Crystal & Space group & Case & Functional & Result \\
\hline
IrIn$_2$O$_6$ & P4$_2$/mnm, #136 & (001) face, film thickness 9.8 Å & HSE06 hybrid DFT & magnetization M 0.3 μ_B/atom \\
Ca$_2$LaCu & P4mm, #99 & (110) face, film thickness 7.6 Å & r2SCAN+SOC & computed band gap 0.0 eV \\
Sc$_3$RuRh$_2$Ga$_3$ & P-62m, #189 & neutral V$_{Sc}$ defect, cell size N$_{atoms}$ = 27 & HSE03 & DOS within ~0.4 eV of E$_F$ 0.549 states/eV per atom \\
Ca$_9$In$_4$N & P-1, #2 & neutral N$_{i}$ defect, cell size N$_{atoms}$ = 28 & GGA-PBEsol & DOS within ~0.4 eV of E$_F$ 0.611 states/eV per atom \\
Rh$_2$Pt & Pnma, #62 & - & r2SCAN meta-GGA & DOS within ~0.4 eV of E$_F$ 1.513 states/eV per atom \\
Pb$_4$SnSeTe$_4$ & R-3m, #166 & (11-20) face, film thickness 4.5 Å & GGA-PBEsol & VBM depth below vacuum 4.6 eV \\
Ta3WC4 & C2/m & - & GGA-PBEsol & mean atomic volume 11 Å³ per atom \\
In$_6$AlPAs$_6$ & Imm2, #44 & S$_{As}$ defect (site 3 of 3), 1-in-12 replacement & PET-OMat-S (machine-learned potential) & substitution energy -0.4 eV \\
Ba$_2$IrRh$_3$Ga$_{10}$ & Cm, #8 & - & GGA-PBEsol & mean atomic volume 19 Å³ per atom \\
η-AuSn$_4$ & Ccce, #68 & - & r2SCAN+SOC & DOS within ~0.2 eV of E$_F$ 0.406 states/eV per atom \\
AgHgS & C2/m, #12 & - & HSE03 & computed band gap 1.7 eV \\
Ag$_2$Co$_2$TeO$_6$ & C2/m, #12 & - & GGA-PBEsol & reflectivity R(λ = 589 nm) 15.46 %; index of refraction at 589 nm 2.205; k at 589 nm 0.402; index of refraction at 193 nm 1.536; k at 193 nm 1.297 \\
InB$_5$P$_3$As$_3$ & Cm, #8 & - & r2SCAN-L & DOS within ~0.4 eV of E$_F$ 0.113 states/eV per atom \\
V2Sn2S5Se3 & Pm & - & r2SCAN meta-GGA & DOS within ~0.4 eV of E$_F$ 0.433 states/eV per atom; spin polarisation near the Fermi level 67.04 %; largest single-site spin moment (m$_{max}$) 1.303 μ_B \\
cobalt distannide (CoSn$_2$) & I4/mcm, #140 & - & LDA (VWN) & DOS within ~0.4 eV of E$_F$ 0.589 states/eV per atom \\
hexagonal lanthana & P-3m1, #164 & Ti$_{La}$ defect, 1-in-18 replacement & PBEsol+U & total spin moment m$_s$ of the cell 1 μ_B \\